wolframite-type gallium orthotantalate by DFT (LDA) (remark: doubtful) => hole eff. mass (directional harmonic avg.) 2.025 m0
hexagonal cadmium(II) selenide, uniaxial [11-20] strain of +0.75% by DFT-PBEsol => strain energy per atom 0.208 meV/atom, axial stress under uniaxial loading (tensile positive) 0.316 GPa
Ag4CuIr in No. 97 by DFT-PBEsol => minimum optical phonon frequency ω_min at the Γ point (imaginary modes negative) 39.77 cm-1
AsC2SbTa4 in No. 187 by SOGGA => cell volume per atom 15 Å³ per atom
NiF3 (nickel(III) fluoride) in No. 167, at the lattice parameters of PdF3 by DFT-PBEsol (remark: doubtful) => spin polarisation of the electronic states near the Fermi level -43.60 %
ordered Mg0.4Cd0.6Te in No. 119, uniaxial [100] strain of +2.4% by WC => strain energy per atom 2.062 meV/atom, axial stress under uniaxial loading (tensile positive) 0.811 GPa
La2O2Se in I4/mmm, +0.5% biaxial strain in the (001) plane by DFT (r2SCAN) => cell parameter a 4.040 angstrom, c-axis lattice parameter 12.72 angstrom, ρ 6.218 g/cc, mean distance to the closest neighbouring atom 2.585 angstrom, distance from selenium to the closest atom in its first coordination shell 3.458 angstrom, longest Se bond length in the first coordination shell 4.413 angstrom
ordered Al0.8Ga0.2P0.8As0.2 in No. 44 by DD-r2SCANH => calculated minimum direct band gap 2.564 eV